Computed values

Crystal & Space group & Case & Theory & Remark & Atomic spin population (Voronoi partitioning) [electrons] \\
\hline
diamond cubic Si & - & complex formed by an In substitutional and a Ga substitutional (InSi–GaSi), charge -1, spin 1/2, about C3v symmetry, nucleus: Si with 3 Si at 2.34 to 2.35 Å and 1 Ga at 2.37 Å, 2.37 Å from the atom with the most spin, mean of 3 alike & r2SCAN on HSE06 geometries & - & 0.025 \\
4H-SiC & P63mc & N on C's site next to P on C's site, 4H polytype, charge +1, spin 1/2, on the hexagonal site of C and the hexagonal site of C, about C1 symmetry, nucleus: Si with 2 C at 1.85 Å, 1 N at 1.88 Å and 1 P at 2.20 Å, with the most spin & PBEsol on HSE06 geometries & sensitive to the k-mesh & 0.183 \\
β-Si3N4 & P63/m & C on Si's site next to C on Si's site, charge +1, spin 1/2, about Cs symmetry, nucleus: Si with 4 N at 1.73 to 1.79 Å, 1.79 Å from the atom with the most spin & PBEsol on HSE06 geometries & - & 0.007 \\
monoclinic HfO$_2$ & - & complex formed by the O vacancy and Si incorporated on the Hf sublattice (VO–SiHf), charge -1, spin 1/2, on the O site with 3 Hf at a mean 2.08 Å, about C1 symmetry, nucleus: Hf with 6 O at 2.02 to 2.20 Å, 3.42 Å from the atom with the most spin & DD-PBE0 on HSE06 geometries & - & 0.040 \\
α-quartz SiO$_2$ & - & complex formed by Ge incorporated on the Si sublattice and Ge incorporated on the Si sublattice (GeSi–GeSi), charge -1, spin 1/2, about C1 symmetry, nucleus: O with 2 Ge at 1.72 to 1.92 Å, 1.92 Å from the atom with the most spin & r2SCAN on HSE06 geometries & this charge is never the stable one & 0.254 \\